First-principles data

RPBE//r2SCAN+rVV10 gives the removal of one surface atom as SiCl4(g) on H-terminated Si(110) (one H per top Si atom) with 4.8 H per nm² replaced by Cl (cell area 1.25 nm²) (remark: not checked against measurements; an upper bound) a removal energy (at the easiest site found, with any ligands taken from the surface) of 3.91 eV.

RPBE//r2SCAN+rVV10 gives the removal of one surface atom as H2O(g) on HBr-adsorbed α-quartz SiO$_2$(0001) (1.4 molecules/nm², initially bare with Si–O–Si termination) (cell area 1.44 nm²) (remark: not checked against measurements; a rebuilt layer, which a real surface needn't reach; an upper bound) a removal energy (at the easiest site found, with any ligands taken from the surface) of 5.14 eV.

rev-vdW-DF2//r2SCAN+rVV10 gives the removal of one surface atom as H2O(g) on rearranged form of amorphous Al2O3 with OH, after adsorbing 1.8 HF per nm² (1.11 nm² cell) (remark: not checked against measurements; a rebuilt layer, which a real surface needn't reach; an upper bound; one patch of a glass that a learned potential made) a removal energy (at the easiest site found, with any ligands taken from the surface) of 0.66 eV.

rev-vdW-DF2//r2SCAN+rVV10 predicts that the removal of one surface atom as ZnCl2(g) on hydroxylated (0001) surface of wurtzite ZnO, bearing 5.6 bridging OH per nm², after uptake of 7.4 HCl per nm² (cell area 1.08 nm²) (remark: not checked against measurements; a rebuilt layer, which a real surface needn't reach; an upper bound; the polar slab has an unscreened field) has a removal energy (at the easiest site found, with any ligands taken from the surface) of 2.14 eV.